Calculated properties

- Mg3CdTe4 [P-43m], Sn on Te's site, an ordered alloy: DD-RSH-CAM nearest-neighbour distance d_NN of Sn (neighbour: Te), charge +4 2.94 angstrom, Sn dopant offset from the lattice site at q = +4 2.16 angstrom, nearest-neighbour distance d_NN of Sn (neighbour: Cd), charge +2 2.85 angstrom, Sn dopant offset from the lattice site at q = +2 2.03 angstrom, nearest-neighbour distance d_NN of Sn (neighbour: Cd), charge 0 2.79 angstrom, Sn dopant offset from the lattice site at q = 0 0.09 angstrom
- a-InGaZnO4 with 6.9 surface OH sites per nm², band of the skeletal bend at Al bonded to C and three O (mixed with the Ga-O stretch of O bonded to Al, Ga and Zn; the higher in wavenumber of 2 such; one mode per cell) at the reacting site before the step O-AlMe(OiPr)* + H2O → O-Al(OH)(OiPr)* + CH4 (earlier: AlMe2(OiPr) monomer binds at O-H and loses Me as CH4), 1.2 nm² per periodic cell: r2SCAN+rVV10 (remark: one small patch, and a learned potential made the glass; less sure, as it couples to atoms that were held) share of the assigned vibration in the band 21 %
- β-Si3N4(0001) with 6.0 F and 6.0 NH per nm², surface F atom (bonded to Si, and to Hf of the adsorbate; level with the adsorbate-free surface's top heavy atom) beside intact adsorbed HfCl4, coverage 0.67 per nm²: r2SCAN on r2SCAN+rVV10 geometries Bader charge on F in the ground state -0.88 e, final-state Bader charge of F, including the core-hole charge -0.08 e
- gaseous TeH(vinyl), name: hydrido(vinyl)tellurium: G0W0@ωB97X-D3(BJ)//ωB97X-D3(BJ) (remark: not checked against measurements) ionization energy of occupied level 2, counted from the highest, degenerate levels grouped 10.7 eV, ionization energy of occupied level 3, counted from the highest, degenerate levels grouped 11.2 eV, ionization energy of occupied level 4, counted from the highest, degenerate levels grouped 12.6 eV, ionization energy of occupied level 5, counted from the highest, degenerate levels grouped 14.6 eV, ionization energy of occupied level 6, counted from the highest, degenerate levels grouped 16.0 eV, ionization energy of occupied level 7, counted from the highest, degenerate levels grouped 18.5 eV